Computed values

Within r2SCAN+rVV10, yttrium mercury telluride (YHgTe2) in P-1, #2 is found to have an energy above hull of 37 meV/atom, a cohesive energy of 3.58 eV/atom, a density of 6.73 g/cm³ and a formation energy with spin-orbit coupling of -1.051 eV/atom.